Computed values

1. Mo$_{6}$TaTi$_{2}$ (010) surface (C2/m), 6.6 Å thick film: r²SCAN mean density of states in a window of roughly ±0.2 eV centred on E$_{F}$ 1.083 states/eV per atom
2. MoO$_{6}$TaV (100) surface (P$\bar{4}$2$_{1}$m), 7.1 Å thick film: GGA-PBEsol (remark: doubtful) specific surface energy 1.4 J m-2
3. Cu$_{2}$GaLaSn (100) surface (P4/nmm), 6.6 Å thick film: HISS (remark: doubtful: it includes the strain energy of another functional's geometry) specific surface energy 1.3 J m-2
4. Al$_{6}$CuNi$_{2}$Rh$_{3}$ (C2/m): GGA-PBEsol E$_{form}$ -0.8 eV/atom
5. AgCuF3 (Pnma), (100) surface, 11.1 Å film: HISS (remark: doubtful: the cells may differ in a second way, such as a distortion that only some of them made, so their differences needn't come from the stated change) calculated band gap 4.0 eV
6. AsCo$_{2}$GaNb$_{2}$ (I$\bar{4}$2d): MACE-MPA-0 (machine-learned potential) VRH shear modulus G 68.10 GPa, E$_{VRH}$ 180.7 GPa, c$_{11}$ 273.8 GPa, c$_{12}$ 124.6 GPa, c$_{13}$ 125.3 GPa, c$_{33}$ 265.8 GPa
7. SnO2 (Fd-3m), (001) surface, 4.5 Å film: r²SCAN mean NN distance 2.042 angstrom, film thickness measured between the outermost atomic centers 2.598 angstrom, shortest interatomic distance 2.010 angstrom
8. CoCu (P4/nmm): GGA-PBEsol E$_{form}$ 0.1 eV/atom
9. F$_{6}$MgMo (C2/m), two-dimensional structure, 1L: r²SCAN+D3(BJ) electron affinity (EA) 6.0 eV
10. HfTe2 (R-3m), sheet, 1 layer: GAM calculated band gap 0.0 eV
11. GaMgNbOs (110) surface (F$\bar{4}$3m), 11.0 Å thick film: HSE06 calculated band gap 0.0 eV
12. Hg$_{2}$S$_{4}$Si (I$\bar{4}$2m): GGA-PBEsol atomic volume 24 Å^3/atom